DFT results

LDA run on HfSSe (P3m1), uniaxial strain ε = +4.5% along [0001] finished: lowest zone-center optical phonon frequency (negative if imaginary) = 106.3 cm-1
vdW-DF run on orthorhombic CaF₂ finished: enthalpy of formation = -4.39 eV per atom; vs experiment: CaF2 (Fm-3m): formation enthalpy = -1215 kJ/mol (298.15 K)
PBE run on PdAuAgIn (F4̄3m) (remark: doubtful: it includes the strain energy of another functional's geometry) finished: enthalpy of formation = -0.17 eV per atom
PBE0@PBE run on YCl₃, isolated sheet finished: ionisation energy = 9.76 eV